L11 AgSbTe2 by r2SCAN+rVV10 => volumetric mass density 7.22 g/cm3, energy relative to competing phases 9 meV per atom, E_coh per atom 2.82 eV per atom, DOS(E_F) 0.25 per eV per atom [experiment: AgSbTe2 (Fm-3m): density 7.12 g/cm³ (X-ray density)]
LaCo2Ge2 (space group I4/mmm) by r²SCAN => volumetric mass density 7.70 g/cm3, energy relative to competing phases -19 meV per atom, E_coh per atom 4.77 eV per atom, DOS(E_F) 0.64 per eV per atom
cesium mercury cadmium phosphide Cs3HgCd2P3 (space group Pmmn) by r2SCAN+rVV10 => volumetric mass density 5.81 g/cm3, energy relative to competing phases 56 meV per atom, E_coh per atom 2.24 eV per atom
K3Fe2(PO4)3 (space group C2/c) by r2SCAN+U => volumetric mass density 3.00 g/cm3, energy relative to competing phases -11 meV per atom
cubic TiSnO3 (space group Pm-3m) by PBE => volumetric mass density 5.80 g/cm3, energy relative to competing phases 168 meV per atom, E_coh per atom 5.74 eV per atom
SmHS (space group P-6m2) by r²SCAN => volumetric mass density 6.22 g/cm3, energy relative to competing phases -89 meV per atom
NO3I (space group P212121) by r2SCAN+rVV10 => volumetric mass density 3.42 g/cm3, energy relative to competing phases 127 meV per atom, E_coh per atom 3.08 eV per atom
zinc beryllium oxide ZnBe5O6 (space group Pmn21) by r²SCAN => volumetric mass density 3.79 g/cm3, E_coh per atom 5.84 eV per atom
Li-Ir-In compound LiIrIn2 (space group Fm-3m) by PBE => volumetric mass density 10.19 g/cm3, energy relative to competing phases -79 meV per atom, E_coh per atom 3.70 eV per atom, DOS(E_F) 0.38 per eV per atom
InSb2S4Cl (space group C2/m) by PBE => volumetric mass density 4.17 g/cm3, energy relative to competing phases -7 meV per atom, E_coh per atom 3.15 eV per atom
NHCl4 (space group P-1) by r2SCAN+D4 => volumetric mass density 2.12 g/cm3
KBiSI2 (space group P21/m) by r²SCAN => volumetric mass density 4.73 g/cm3, energy relative to competing phases 72 meV per atom, E_coh per atom 2.62 eV per atom